First-principles data

* Bi2O2S (I4/mmm): SCAN (remark: doubtful: it includes the strain energy of another functional's geometry) E_form -0.98 eV per atom
* LiFeP (P4/nmm), Sb-for-P substitution (Sb_P), on 1 of 8 sublattice sites: DFT (PBEsol) substitution energy E_sub 1.80 eV
* Sc3Sb3Se2STe6, free-standing 2D crystal: DFT (PBE) (remark: doubtful: it includes the strain energy of another functional's geometry) mixing energy relative to isostructural ScSbSeTe2 and ScSbSTe2 sheets 0.216 meV per atom
* TiNb2TaC4 (P2/m), Hf-for-Ta substitution (Hf_Ta), on 1 of 4 sublattice sites: r2SCAN+D3(BJ)+SOC density of states within about 0.4 eV of the Fermi energy 0.318 states/eV per atom
* boron oxide (R-3c), free-standing 2D crystal, 2L: DFT-LDA theoretical lowest direct bandgap 5.271 eV
* NiMg(110) surface (Pm-3m), 6.4 Å thick film: DFT (PBE) density of states within about 0.2 eV of the Fermi energy 0.515 states/eV per atom
* ordered Sn0.75Si0.25O2 (P2): SevenNet-0+D3(BJ) (machine-learned potential) polycrystalline shear wave velocity 3.659 km/s, Debye characteristic temperature from elastic data 548.2 K
* TiMoN2(11-20) surface (P-6m2), 8.5 Å thick film: DFT (PBEsol) density of states within about 0.2 eV of the Fermi energy 0.523 states/eV per atom
* MnFePdSi(110) surface (F-43m), 4.1 Å thick film: PW91 vacuum work function 4.54 eV
* ZrRuN2 (R-3m): DFT (PBEsol) lattice parameter a 3.288 Å, unit cell dimension c 13.27 Å, density ρ 8.834 g/cc, mean NN distance 2.174 Å, separation of the closest pair of atoms 2.149 Å
* AlPb11S4Se4Te4 (P3m1): DFT (r2SCAN) (remark: doubtful: the moment doesn't fit the electron count, so bands are partly filled on this k-mesh) maximum local spin moment 0.085 μB
* CoFe(010) surface (Cmmm), 4.0 Å thick film: EAM (force field) γ_surf 1.80 J/m^2
* MoSi2-type AlAu2 (I4/mmm), neutral vacancy on the Al sublattice (V_Al), supercell of 27 atoms, under aluminum-rich conditions: DFT (PBE) defect formation energy 0.52 eV
* TiHfCN (R-3m), neutral vacancy on the C sublattice (V_C), 32-atom cell, chemical potentials of the pure elements: PET-OMAD-S (machine-learned potential) defect formation energy 1.59 eV
* ordered Sn0.25Si0.75 (R3m), neutral antisite Si on the Sn sublattice (Si_Sn), supercell of 28 atoms, under silicon-rich conditions: PET-MAD-S 1.6 (machine-learned potential) defect formation energy 0.08 eV
* TiSiC2 (P3m1), neutral C vacancy (site 3 of 6), 36-atom cell: DFT (r2SCAN) average outward movement of the atoms coordinating the defect site 0.179 Å, largest displacement magnitude among host-lattice atoms 0.453 Å